Calculated properties

1. AgNiCuAl [Pmmm, orthorhombic]: optPBE-vdW formation energy per atom -0.14 eV per atom
2. Ta4NbSe10 [Cm]: HSE06+D3(BJ) (remark: doubtful: it includes the strain energy of another functional's geometry) formation energy per atom -0.93 eV per atom
3. PbSeS [P2/m]: DFT-r2SCAN formation energy per atom -0.36 eV per atom
4. AlPSiS [P3m1, trigonal]: rev-vdW-DF2 formation energy per atom -0.58 eV per atom